Simulation summary

We ran r²SCAN on CoNi15Cu4 (#67) and found that its theoretical band gap is 0.00 eV.